With DFT-r2SCAN, we obtain for an O atom (bonded to 1 In, 1 Ga and 2 Zn; 3.59 Å from the defect) at an O vacancy (charge +2; the missing O was bonded to 1 In, 1 Ga and 2 Zn; nearest metals Zn at 1.9 Å, Ga at 2.1 Å, Zn at 2.5 Å, In at 3.0 Å and Ga at 3.1 Å) in amorphous InGaZnO4 (remark: not checked against measurements; a learned potential made the glass; without the cell's charged background, about 0.2 eV higher per unit of positive charge; with the core hole its sign may differ) an initial-state chemical shift of the O 1s binding energy from its mean in the defect-free film of 0.07 eV and an O 1s binding energy shift without final-state effects, relative to the same atom in the absence of the defect of 0.06 eV.